DFT results

We ran PBEsol on the (100) surface of Pb2SeTe (space group Pmn21) (11.1 Å film) and found that its conduction band minimum below the vacuum level is 4.12 eV. We ran SCAN on an antimony atom occupying a titanium lattice site in TiSiC2 (space group No. 186) (1 in 8) and found that its calculated largest Eg near the Fermi energy is 1.711 eV and its calculated electronic gap between occupied and empty levels is 0.000 eV. We ran PBEsol on Hf2TaNbGe2(100) surface (space group No. 71) (3.8 Å film) and found that its electronic density of states near the Fermi level (within about 0.2 eV) is 1.466 states/eV per atom. We ran r2SCAN+rVV10 on a ruthenium atom occupying an iron lattice site in FePd6In (space group No. 123) (1 in 4) (remark: doubtful: it includes the strain energy of another functional's geometry) and found that its substitution energy is 1.03 eV. When a phosphorus atom occupying a sulfur lattice site in Rb3KS2 (space group No. 115) (1 in 8) is calculated with PBEsol+D3, the calculated largest Eg near the Fermi energy is 1.086 eV and the calculated electronic gap between occupied and empty levels is 0.128 eV. When a silicon atom occupying a gallium lattice site in GaAl2BAs4 (space group No. 160) (1 in 4) is calculated with HSE06 (remark: doubtful: it includes the strain energy of another functional's geometry), the substitution energy is 1.67 eV. When CoPt2Pd (space group No. 123) is calculated with MACE-MPA-0 (machine-learned potential), the wavenumber of the lowest-lying optical phonon at the Brillouin zone centre (negative if imaginary) is 78.44 cm-1. When Sc5As4S (space group No. 87) is calculated with LDA, the electronic density of states near the Fermi level (within about 0.2 eV) is 0.222 states/eV per atom.